{"compound": "the aqueous cleavage of the Si-C bond of Si(OSiH3)(OH)2-CH3 (a cluster model of a low-k organosilicate) by F⁻", "system": "3 further explicit waters, etchant at 1 mol/L, associative path", "method": "LC-ωPBE-D3(BJ)/SMD//B3LYP-D4", "remark": "this method missed its lab check", "Gibbs energy of the reactant complex relative to the separated reactants (25 °C) [kJ/mol]": 24.7, "Gibbs energy of the first transition state relative to the separated reactants (Si-F forms, 25 °C) [kJ/mol]": 66.5, "Gibbs energy of the intermediate relative to the separated reactants (adduct, 25 °C) [kJ/mol]": 52.8, "Gibbs energy of the second transition state relative to the separated reactants (Si-C breaks and H transfer, 25 °C) [kJ/mol]": 179.7, "Gibbs energy of the product complex relative to the separated reactants (25 °C) [kJ/mol]": -53.8}
{"compound": "the aqueous cleavage of the Si-N bond of Si(OH)3-NH2 (a cluster model of silicon nitride) by H2F3⁻", "system": "3 further explicit waters, etchant at 1 mol/L, associative path", "method": "ωB97M-V/C-PCM//B3LYP-D4", "remark": "this method missed its lab check", "Gibbs energy of the reactant complex relative to the separated reactants (25 °C) [kJ/mol]": 0.3, "Gibbs energy of the first transition state relative to the separated reactants (Si-F forms and H transfer, 25 °C) [kJ/mol]": 22.2, "Gibbs energy of the intermediate relative to the separated reactants (adduct, 25 °C) [kJ/mol]": -35.4, "Gibbs energy of the second transition state relative to the separated reactants (Si-N breaks, 25 °C) [kJ/mol]": -27.3, "Gibbs energy of the product complex relative to the separated reactants (25 °C) [kJ/mol]": -70.7}
{"compound": "aqueous oxidation of the Ge-Ge bond of Ge(SiH3)2(OH)-GeH3 (a cluster model of SiGe) by HO2⁻", "system": "one-step oxidation, [etchant] = 1 M, 3 extra explicit H2O", "method": "ωB97M-V/C-PCM//B3LYP-D4", "remark": "this method missed its lab check", "Gibbs energy of the reactant complex relative to the separated reactants (25 °C) [kJ/mol]": 6.6, "Gibbs energy of the transition state relative to the separated reactants (2 Ge-O bonds form, Ge-Ge breaks, O-O breaks and H transfer, 25 °C) [kJ/mol]": 68.0, "Gibbs energy of the product complex relative to the separated reactants (25 °C) [kJ/mol]": -344.2}
{"compound": "Si–C bond cleavage by HF in the low-k organosilicate cluster model SiF₃-CH₃ in aqueous solution", "system": "associative attack at 1 molar etchant, with 4 more water molecules included explicitly", "method": "ωB97M-V/SMD//B3LYP-D4", "remark": "this method missed its lab check", "Gibbs energy of the reactant complex relative to the separated reactants (25 °C) [kJ/mol]": 31.8, "Gibbs energy of the first transition state relative to the separated reactants (Si-F forms and H transfer, 25 °C) [kJ/mol]": 40.2, "Gibbs energy of the intermediate relative to the separated reactants (adduct, 25 °C) [kJ/mol]": 21.8, "Gibbs energy of the second transition state relative to the separated reactants (Si-O forms, Si-C breaks and 2 H transfers, 25 °C) [kJ/mol]": 140.5, "Gibbs energy of the product complex relative to the separated reactants (25 °C) [kJ/mol]": -80.0}
{"compound": "Si–O bond-breaking reaction in the etching of SiO₂ by aqueous OH⁻ with N(CH₃)₄⁺, modeled by the Si(OH)₂F-OSiH₃ cluster", "system": "with 3 extra water molecules treated explicitly, 1 mol L⁻¹ preassembled etchant, via an associative pathway", "method": "ωB97M-V/C-PCM//B3LYP-D4", "remark": "this method missed its lab check", "Gibbs energy of the reactant complex relative to the separated reactants (25 °C) [kJ/mol]": -34.7, "Gibbs energy of the first transition state relative to the separated reactants (Si-O forms and 2 H transfers, 25 °C) [kJ/mol]": 6.6, "Gibbs energy of the intermediate relative to the separated reactants (adduct, 25 °C) [kJ/mol]": -39.4, "Gibbs energy of the second transition state relative to the separated reactants (Si-O breaks, 25 °C) [kJ/mol]": -4.2, "Gibbs energy of the product complex relative to the separated reactants (25 °C) [kJ/mol]": -41.1}
{"compound": "Si–N bond rupture upon HCl attack on the silicon nitride model compound Si(OH)₃-N(SiH₃)₂ in aqueous media", "system": "extra explicit H2O: 3, etchant: 1 mol/L, preassociated, pathway: direct, no adduct", "method": "PBE0-D3(BJ)/SMD//B3LYP-D4", "remark": "this method missed its lab check", "Gibbs energy of the reactant complex relative to the separated reactants (25 °C) [kJ/mol]": 11.3, "Gibbs energy of the transition state relative to the separated reactants (Si-Cl forms and Si-N breaks, 25 °C) [kJ/mol]": 64.6, "Gibbs energy of the product complex relative to the separated reactants (25 °C) [kJ/mol]": 19.9}
{"compound": "acid hydrolysis of the Si–N bond in the silicon nitride cluster model Si(NHSiH₃)F₂-NHSiH₃ by H₃O⁺ in aqueous solution", "system": "associative attack at 1 molar etchant, with 3 more water molecules included explicitly", "method": "ωB97M-V/C-PCM//B3LYP-D4", "remark": "this method missed its lab check", "Gibbs energy of the reactant complex relative to the separated reactants (25 °C) [kJ/mol]": 41.7, "Gibbs energy of the first transition state relative to the separated reactants (Si-O forms, 25 °C) [kJ/mol]": 53.4, "Gibbs energy of the first intermediate relative to the separated reactants (adduct, 25 °C) [kJ/mol]": 22.5, "Gibbs energy of the second intermediate relative to the separated reactants (adduct, 25 °C) [kJ/mol]": 32.0, "Gibbs energy of the third transition state relative to the separated reactants (Si-N breaks, 25 °C) [kJ/mol]": 36.0, "Gibbs energy of the product complex relative to the separated reactants (25 °C) [kJ/mol]": -47.6}
{"compound": "the aqueous cleavage of the Si-N bond of Si(OH)3-N(SiH3)2 (a cluster model of silicon nitride) by F⁻", "system": "3 further explicit waters, etchant at 1 mol/L, associative path", "method": "LC-ωPBE-D3(BJ)/SMD//B3LYP-D4", "remark": "this method missed its lab check", "Gibbs energy of the reactant complex relative to the separated reactants (25 °C) [kJ/mol]": 16.4, "Gibbs energy of the first transition state relative to the separated reactants (Si-F forms, 25 °C) [kJ/mol]": 48.5, "Gibbs energy of the first intermediate relative to the separated reactants (adduct, 25 °C) [kJ/mol]": 34.3, "Gibbs energy of the second transition state relative to the separated reactants (H transfer, 25 °C) [kJ/mol]": 83.6, "Gibbs energy of the second intermediate relative to the separated reactants (adduct, 25 °C) [kJ/mol]": 82.8, "Gibbs energy of the product complex relative to the separated reactants (25 °C) [kJ/mol]": 14.4}
{"compound": "cleavage of the Ge–O bond by H₂SO₄ in water for the Ge(OH)₃-OSiH₃ cluster model of oxidized SiGe", "system": "with 3 extra water molecules treated explicitly, 1 mol L⁻¹ preassembled etchant, via an associative pathway", "method": "PBE0-D3(BJ)/SMD//B3LYP-D4", "remark": "this method missed its lab check", "Gibbs energy of the reactant complex relative to the separated reactants (25 °C) [kJ/mol]": 10.7, "Gibbs energy of the first transition state relative to the separated reactants (Ge-O forms and H transfer, 25 °C) [kJ/mol]": 27.2, "Gibbs energy of the first intermediate relative to the separated reactants (adduct, 25 °C) [kJ/mol]": 24.3, "Gibbs energy of the second transition state relative to the separated reactants (H transfer, 25 °C) [kJ/mol]": 37.4, "Gibbs energy of the second intermediate relative to the separated reactants (adduct, 25 °C) [kJ/mol]": 39.7, "Gibbs energy of the third transition state relative to the separated reactants (H transfer, 25 °C) [kJ/mol]": 39.3}
{"compound": "the aqueous cleavage of the Si-H bond of SiH-H on an edge of a ten-atom cage cut from silicon and capped with H, as on a (100) face (a cluster model of silicon) by HF", "system": "3 further explicit waters, etchant at 1 mol/L, associative path", "method": "ωB97M-V/SMD//B3LYP-D4", "remark": "this method missed its lab check", "Gibbs energy of the reactant complex relative to the separated reactants (25 °C) [kJ/mol]": 28.3, "Gibbs energy of the intermediate relative to the separated reactants (adduct, 25 °C) [kJ/mol]": 79.4, "Gibbs energy of the second transition state relative to the separated reactants (Si-H breaks and H transfer, 25 °C) [kJ/mol]": 79.8, "Gibbs energy of the product complex relative to the separated reactants (25 °C) [kJ/mol]": -26.9}
{"compound": "F⁻-induced Si–Si bond scission in the silicon model cluster Si(OH)₃–SiH₃ in water", "system": "no further explicit waters, etchant at 1 mol/L, associative path", "method": "r2SCAN-D4/SMD//B3LYP-D4", "remark": "this method missed its lab check; with so few waters the separated reactants lie too high, so the etchant seems too reactive", "Gibbs energy of the reactant complex relative to the separated reactants (25 °C) [kJ/mol]": -54.5, "Gibbs energy of the first transition state relative to the separated reactants (Si-F forms, 25 °C) [kJ/mol]": -30.1, "Gibbs energy of the first intermediate relative to the separated reactants (adduct, 25 °C) [kJ/mol]": -55.3, "Gibbs energy of the second transition state relative to the separated reactants (Si-Si breaks, 25 °C) [kJ/mol]": -46.3, "Gibbs energy of the second intermediate relative to the separated reactants (with the bond broken and a new group on the center, 25 °C) [kJ/mol]": -62.9, "Gibbs energy of the third transition state relative to the separated reactants (H transfer, 25 °C) [kJ/mol]": -68.7}
{"compound": "aqueous cleavage of the Ga-N bond of [Ga(OH)3-NH2]⁻ (a cluster model of GaN in an alkali) by water", "system": "+3 explicit H2O, pure H2O, hydrolysis", "method": "PBE0-D3(BJ)/SMD//B3LYP-D4", "remark": "this method missed its lab check; includes the metal's uptake of water; the metal may hold too few waters", "Gibbs energy of the reactant complex relative to the separated reactants (25 °C) [kJ/mol]": -31.4, "Gibbs energy of the transition state relative to the separated reactants (Ga-N breaks, 25 °C) [kJ/mol]": -27.4, "Gibbs energy of the product complex relative to the separated reactants (25 °C) [kJ/mol]": -44.9}
{"compound": "breaking of the Ge-H bond by aqueous OH⁻ in germanium modeled as the cluster GeH(GeH₃)₂-H", "system": "direct reaction in 1 M etchant without forming an adduct, 3 extra explicit solvent waters", "method": "DLPNO-CCSD(T)/CBS//B3LYP-D4 plus ωB97M-V/SMD solvation", "remark": "this method missed its lab check", "Gibbs energy of the reactant complex relative to the separated reactants (25 °C) [kJ/mol]": 36.1, "Gibbs energy of the intermediate relative to the separated reactants (with the bond broken and a new group on the center, 25 °C) [kJ/mol]": 125.1, "Gibbs energy of the second transition state relative to the separated reactants (H transfer, 25 °C) [kJ/mol]": 128.5, "Gibbs energy of the product complex relative to the separated reactants (25 °C) [kJ/mol]": 19.4}
{"compound": "the aqueous cleavage of the B-F bond of [B(OH)F2-F]⁻ by water", "system": "3 further explicit waters, in pure water, dissociative path", "method": "LC-ωPBE-D3(BJ)/SMD//B3LYP-D4", "remark": "this method missed its lab check", "Gibbs energy of the reactant complex relative to the separated reactants (25 °C) [kJ/mol]": 19.3, "Gibbs energy of the intermediate relative to the separated reactants (with the bond broken and nothing in its place, 25 °C) [kJ/mol]": 88.4, "Gibbs energy of the product complex relative to the separated reactants (25 °C) [kJ/mol]": 37.3}
{"compound": "Si–Si bond rupture in aqueous medium with OH⁻ as the etching species (silicon represented by the cluster SiH₂(OH)–SiH₂OH)", "system": "associative attack at 1 molar etchant, with 3 more water molecules included explicitly", "method": "ωB97M-V/C-PCM//B3LYP-D4", "remark": "this method missed its lab check", "Gibbs energy of the reactant complex relative to the separated reactants (25 °C) [kJ/mol]": -23.5, "Gibbs energy of the first transition state relative to the separated reactants (Si-O forms and H transfer, 25 °C) [kJ/mol]": 13.0, "Gibbs energy of the first intermediate relative to the separated reactants (adduct, 25 °C) [kJ/mol]": 3.4, "Gibbs energy of the second transition state relative to the separated reactants (Si-Si breaks, 25 °C) [kJ/mol]": 17.0, "Gibbs energy of the second intermediate relative to the separated reactants (with the bond broken and a new group on the center, 25 °C) [kJ/mol]": -15.2, "Gibbs energy of the third transition state relative to the separated reactants (H transfer, 25 °C) [kJ/mol]": -8.6}
{"compound": "aqueous cleavage of the Si-O bond of Si(OH)2(O⁻)-OSiH3 (a cluster model of SiO2 in an alkali) by water (helped by H3PO4)", "system": "associative attack at 1 molar etchant, with 3 more water molecules included explicitly", "method": "ωB97M-V/C-PCM//B3LYP-D4", "remark": "this method missed its lab check", "Gibbs energy of the reactant complex relative to the separated reactants (25 °C) [kJ/mol]": -73.7, "Gibbs energy of the first transition state relative to the separated reactants (Si-O forms, 25 °C) [kJ/mol]": -23.8, "Gibbs energy of the first intermediate relative to the separated reactants (adduct, 25 °C) [kJ/mol]": -30.0, "Gibbs energy of the second intermediate relative to the separated reactants (adduct, 25 °C) [kJ/mol]": -26.5, "Gibbs energy of the third intermediate relative to the separated reactants (adduct, 25 °C) [kJ/mol]": -16.7, "Gibbs energy of the fourth transition state relative to the separated reactants (Si-O breaks, 25 °C) [kJ/mol]": -13.7}